We ran PBE on a freestanding sheet of GeS and found that its ionization potential is 5.12 eV.
We ran LDA on a freestanding sheet of HfSSe (+2.25% equibiaxial in-plane strain) (remark: doubtful) and found that its ionization potential is 5.96 eV.
When a freestanding sheet of S$_4$SnZr (in the unit cell of TiSnS$_4$) is calculated with optB88-vdW, the ionization potential is 6.38 eV.
When a freestanding sheet of Se$_2$Sn is calculated with r2SCAN, the ionization potential is 6.36 eV.